1. ordered PbZr0.8Ti0.2O3 (Cm): r²SCAN G 53.2 GPa, E 140 GPa, Poisson ratio 0.31, ρ 7.80 g cm⁻³, B 123 GPa, AU 0.62